Computed values

Compound, Symmetry, Functional, Formation enthalpy [eV/atom]
cubic PtZnGe, "F-43m, cubic", r2SCAN+rVV10, -0.38
trigonal RhPd4Ga2Al4, "P-3m1, trigonal", r2SCAN, -0.78